| Formula | Symmetry | System | Theory | Nearest-neighbour distance dNN of Al (neighbour: S), charge +3 [Å] |
|---|---|---|---|---|
| 1T-HfS2 | P-3m1 | Al_{i} | r2SCAN+rVV10 | 2.45 |